RbAuS (Cmcm), gap: HSE06, wavelength: 589, thickness: 500
functional: an independent-particle absorption spectrum (r2SCAN+rVV10, shifted to HSE06's gap)
theoretical height of the onset of absorption above the band gap: 0.55 eV
spread of the onset of absorption between polarisations: 0.28 eV
absorption coefficient at 589 nm: 0.00 per μm
limiting solar efficiency of a film 500 nm thick: 1.9 %
refractive index at 589 nm: 2.27
birefringence at 589 nm: 0.450

Na2GeS3 (Pnma), gap: HSE06, wavelength: 589, thickness: 500
functional: an independent-particle absorption spectrum (r2SCAN, shifted to HSE06's gap)
theoretical height of the onset of absorption above the band gap: 0.43 eV
refractive index at 589 nm: 2.18
birefringence at 589 nm: 0.140

NaAuF4 (I4/mcm, tetragonal), gap: HSE06, wavelength: 589, thickness: 500
functional: an independent-particle absorption spectrum (r2SCAN, shifted to HSE06's gap)
theoretical height of the onset of absorption above the band gap: 0.36 eV
refractive index at 589 nm: 1.65
birefringence at 589 nm: 0.118

cotunnite-type SrCl2, gap: HSE06, wavelength: 589, thickness: 500
functional: an independent-particle absorption spectrum (r2SCAN+rVV10, shifted to HSE06's gap)
theoretical height of the onset of absorption above the band gap: 0.39 eV
spread of the onset of absorption between polarisations: 0.04 eV
absorption coefficient at 589 nm: 0.00 per μm
limiting solar efficiency of a film 500 nm thick: 0.0 %
refractive index at 589 nm: 1.79
birefringence at 589 nm: 0.007
measured: SrCl2 (Fm-3m): refractive index 1.65 (at 589 nm)

GaTeI (Pnnm, orthorhombic), gap: own, wavelength: 589, thickness: 500
functional: r2SCAN+rVV10
theoretical height of the onset of absorption above the band gap: 0.16 eV
theoretical Kane energy of the transition across the least direct gap: 0.00 eV
spread of the onset of absorption between polarisations: 0.26 eV
absorption coefficient at 589 nm: 2.23 per μm
limiting solar efficiency of a film 500 nm thick: 20.4 %
refractive index at 589 nm: 3.31

RaSrSi (Pnma, orthorhombic), gap: own, wavelength: 589, thickness: 500
functional: r2SCAN meta-GGA
theoretical height of the onset of absorption above the band gap: 0.04 eV
theoretical Kane energy of the transition across the least direct gap: 0.98 eV
spread of the onset of absorption between polarisations: 0.54 eV
absorption coefficient at 589 nm: 51.14 per μm
limiting solar efficiency of a film 500 nm thick: 7.7 %
refractive index at 589 nm: 3.77

CaIn2P2 (P6_3/mmc, hexagonal), gap: HSE06, wavelength: 589, thickness: 500
functional: an independent-particle absorption spectrum (r2SCAN, shifted to HSE06's gap)
theoretical height of the onset of absorption above the band gap: 0.38 eV
spread of the onset of absorption between polarisations: 0.94 eV
absorption coefficient at 589 nm: 2.84 per μm
limiting solar efficiency of a film 500 nm thick: 22.1 %
refractive index at 589 nm: 3.70
birefringence at 589 nm: 0.318

CuAlSi2As4 (I-4, tetragonal), gap: HSE06, wavelength: 589, thickness: 500
functional: an independent-particle absorption spectrum (r2SCAN, shifted to HSE06's gap)
theoretical height of the onset of absorption above the band gap: 0.46 eV
spread of the onset of absorption between polarisations: 0.08 eV
absorption coefficient at 589 nm: 2.79 per μm
limiting solar efficiency of a film 500 nm thick: 19.1 %
refractive index at 589 nm: 4.08
birefringence at 589 nm: 0.105

Cs2ScInBr6 (Fm-3m, cubic), gap: G0W0, wavelength: 589, thickness: 500
functional: an independent-particle absorption spectrum (r2SCAN+rVV10, shifted to G0W0's gap)
theoretical height of the onset of absorption above the band gap: 0.13 eV
refractive index at 589 nm: 1.89
birefringence at 589 nm: 0.000

BaS3 (P-42_1m, tetragonal), gap: HSE06, wavelength: 589, thickness: 500
functional: an independent-particle absorption spectrum (r2SCAN, shifted to HSE06's gap)
theoretical height of the onset of absorption above the band gap: 0.12 eV
refractive index at 589 nm: 2.49
birefringence at 589 nm: 0.187

Na2HfF6 (P-31m, trigonal), gap: own, wavelength: 589, thickness: 500
functional: r2SCAN meta-GGA
theoretical height of the onset of absorption above the band gap: 0.13 eV
theoretical Kane energy of the transition across the least direct gap: 1.91 eV
spread of the onset of absorption between polarisations: 0.16 eV
absorption coefficient at 589 nm: 0.00 per μm
limiting solar efficiency of a film 500 nm thick: 0.0 %
refractive index at 589 nm: 1.47

K2HgSiS4 (I-4), gap: HSE06, wavelength: 1064, thickness: 500
functional: an independent-particle absorption spectrum (PBE, shifted to HSE06's gap)
theoretical height of the onset of absorption above the band gap: 0.23 eV
spread of the onset of absorption between polarisations: 0.32 eV
absorption coefficient at 1064 nm: 0.00 per μm
limiting solar efficiency of a film 500 nm thick: 2.5 %
refractive index at 1064 nm: 2.23
birefringence at 1064 nm: 0.146